## Zr2CuGeSi3 (Cmcm)
r2SCAN results
N_4d(EF) of Zr in states/(eV·Zr atom): 0.49
N_3d(EF) of Cu in states/(eV·Cu atom): 0.099
N_4s(EF) of Ge in states/(eV·Ge atom): 0.015
N_4p(EF) of Ge in states/(eV·Ge atom): 0.13
N_3p(EF) of Si in states/(eV·Si atom): 0.17

## Hf2Ni2Ga (Cmmm)
r2SCAN results
n(Hf 5d) per atom summed over filled states: 3.1
occupied Hf 5d band centre relative to EF: -2.57 eV
n(Ni 3d) per atom summed over filled states: 8.8
occupied Ni 3d band centre relative to EF: -2.47 eV
n(Ga 4s) per atom summed over filled states: 1.2
occupied Ga 4s band centre relative to EF: -6.81 eV

## Bi2MnPdO6 (R3)
r2SCAN+U results
compression modulus: 110 GPa

## Ta2IrAu (P4/mmm)
r2SCAN results
N(EF) with SOC: 0.72 per eV per atom

## Mg2CdSb2 (P3m1)
r2SCAN+rVV10 shifted to the HSE06 gap results
calculated E_onset − Eg: 1.20 eV
threshold energy for direct absorption of 10 per micrometer: 1.57 eV
α at 589 nm (direct transitions only): 22 per μm
photovoltaic efficiency limit of a 0.5 μm film from direct optical transitions: 0.3 %

## Li3Mg2NbO6 (Fddd)
r2SCAN results
mh* (∥ c): 1.3 m0
hole effective mass along a: 1.4 m0
mh* (∥ b): 9.8 m0

## Sr2Al3 (Fdd2)
r2SCAN results
interband contribution to ε2 at 3 eV: 9.5
interband contribution to ε2 at 5 eV: 4.2

## Cs2Ge2Se5 (C2/c)
r2SCAN results
r2SCAN gap without SOC: 2.13 eV

## LaAuAsF (P4/nmm)
r2SCAN results
distance between the nearest lanthanum and fluorine atoms: 2.61 Å
distance between the nearest gold and arsenic atoms: 2.74 Å

## Pd3CuAg2 (P-3m1)
r2SCAN results
formation enthalpy: -0.07 eV/atom

## LiMo2O3(PO4)2 (P21/m)
r2SCAN+U results
calculated energy gap: 1.45 eV

## Zr3O2 (R-3c)
HSE06 results
calculated energy gap: 0.00 eV